Calculated properties

With DFT-PBEsol, we obtain for monoclinic AgMo (space group No. 11) a polycrystalline shear wave velocity of 2.517 km s⁻¹ and a Debye temperature from elastic constants of 333.7 K.

With PET-MAD-S 1.6 (machine-learned potential), we obtain for monoclinic Ba4Rb3CsI12 (space group No. 6) a polycrystalline shear wave velocity of 1.184 km s⁻¹ and a Debye temperature from elastic constants of 108.3 K.

With SevenNet-0 (machine-learned potential), we obtain for monoclinic TiZrHfGeO8 (space group No. 3) a polycrystalline shear wave velocity of 2.643 km s⁻¹ and a Debye temperature from elastic constants of 379.3 K.

With PET-OMat-S (machine-learned potential), we obtain for ScInGaAl2N5 (space group Cm) a polycrystalline shear wave velocity of 4.066 km s⁻¹ and a Debye temperature from elastic constants of 579.9 K.

Calculations on cubic ordered Al0.25Ga0.75Sb (space group No. 215) with PET-OMat-S (machine-learned potential) yield a polycrystalline shear wave velocity of 2.455 km s⁻¹ and a Debye temperature from elastic constants of 260.5 K.

Calculations on monoclinic VNbMn2O7 (space group No. 8) with MACE-MPA-0 (machine-learned potential) yield a polycrystalline shear wave velocity of 2.575 km s⁻¹ and a Debye temperature from elastic constants of 357.2 K.

Calculations on Cs3KAg2Bi2 (space group Pm) with SevenNet-0 (machine-learned potential) (remark: doubtful: it relaxed to a cell whose proportions differ from the given one's by over 8%) yield a polycrystalline shear wave velocity of 0.932 km s⁻¹ and a Debye temperature from elastic constants of 88.28 K.

With GFN1-xTB (tight binding), we obtain for cubic Ga4ZnMgO8 (space group No. 216) a polycrystalline shear wave velocity of 2.694 km s⁻¹ and a Debye temperature from elastic constants of 400.2 K.

With DFT-PBEsol, we obtain for monoclinic Lu2LaCs3S6 (space group No. 12) a polycrystalline shear wave velocity of 2.217 km s⁻¹ and a Debye temperature from elastic constants of 240.6 K.

Calculations on monoclinic Sn3CSi8 (space group No. 8) with DFT-PBEsol yield a polycrystalline shear wave velocity of 3.678 km s⁻¹ and a Debye temperature from elastic constants of 440.1 K.

Calculations on monoclinic GeCSi10 (space group No. 8) with DFT-PBE yield a polycrystalline shear wave velocity of 4.925 km s⁻¹ and a Debye temperature from elastic constants of 608.8 K.

Calculations on cubic Al4Ru3Ni (space group No. 229) with DFT-PBEsol yield a polycrystalline shear wave velocity of 3.851 km s⁻¹ and a Debye temperature from elastic constants of 544.9 K.

With MACE-MPA-0 (machine-learned potential), we obtain for orthorhombic Al2In2AsSb3 (space group No. 38) a polycrystalline shear wave velocity of 2.092 km s⁻¹ and a Debye temperature from elastic constants of 221.3 K.

Calculations on monoclinic Nb3V2TaC6 (space group No. 12) with PET-OMAD-S (machine-learned potential) yield a polycrystalline shear wave velocity of 4.286 km s⁻¹ and a Debye temperature from elastic constants of 651.9 K.

With DFT-PBEsol, we obtain for monoclinic Ga3As2PO12 (space group No. 5) a polycrystalline shear wave velocity of 2.385 km s⁻¹ and a Debye temperature from elastic constants of 330.3 K.

Calculations on monoclinic Nb3Ta3PN5 (space group No. 5) with PET-OMAD-S (machine-learned potential) yield a polycrystalline shear wave velocity of 3.931 km s⁻¹ and a Debye temperature from elastic constants of 575.0 K.